First-principles data

Hg3Cd5Se6Te2 [P1, No. 1], neutral Se vacancy defect (site 3 of 6), 32-atom supercell
functional: HSEsol
theoretical largest energy gap near the Fermi level: 1.134 eV
theoretical occupied-unoccupied gap: 1.134 eV

Ba2Ag2NiO2Se2 [I4/mmm], As substituting for Se, 1 in 8
functional: DFT-PBEsol
remark: doubtful: it relaxed to a cell whose proportions differ from the given one's by over 8%
density of states N(E) averaged over approximately E_F ± 0.4 eV: 0.566 states/eV per atom
spin polarization near the Fermi level: -41.12 %
net spin magnetization integrated over the cell: 4.201 μ_B
maximum site-projected spin moment: 0.880 μ_B

ZnMn4N3 [P6_3/mmc, No. 194], substitutional Al impurity at the Zn site, x_Al = 25%
functional: DFT (LDA)
density of states N(E) averaged over approximately E_F ± 0.4 eV: 0.679 states/eV per atom
spin polarization near the Fermi level: -18.68 %
net spin magnetization integrated over the cell: 31.88 μ_B
maximum site-projected spin moment: 2.332 μ_B

Pd6MnV2 [C2/m, No. 12], (001) slab, film thickness 7.7 Å
functional: DFT (r2SCAN)
γ_surf: 1.69 J m⁻²